DFT results

Calculations on an O atom (bonded to 2 In and 1 Ga; 2.94 Å from the defect) at an O vacancy (charge +2; the missing O was bonded to 2 Ga and 1 Zn; nearest metals Zn at 1.7 Å, Ga at 2.6 Å, Ga at 2.8 Å, Ga at 3.6 Å and Ga at 3.7 Å) in reduced-density amorphous InGaZnO$_{4}$ (ρ = 5.24 g cm⁻³) with DFT-r2SCAN (remark: not checked against measurements; a learned potential made the glass; includes a lasting rearrangement of the glass; without the cell's charged background, about 0.2 eV higher per unit of positive charge; with the core hole its sign may differ) yield an initial-state O 1s binding energy relative to the average for oxygen in the defect-free film of -0.12 eV and an initial-state contribution to the O 1s binding energy shift, referenced to the same atom with no defect present of 0.05 eV.